HSE06 hybrid DFT gives Al1 Ga1 Li2 S2 Se2 [C2] (on the lattice of Li2InAlSe2S2) an average nearest-neighbor distance of 2.387 angstrom and a Ga-site bond length averaged over the 4 nearest neighbours of 2.402 angstrom.
r2SCAN meta-GGA gives Cd2 Hg1 Se5 Zn2 [R3m] (on the lattice of Cd2HgZn2S5) an average nearest-neighbor distance of 2.428 angstrom and a Se-site bond length averaged over the 4 nearest neighbours of 2.471 angstrom.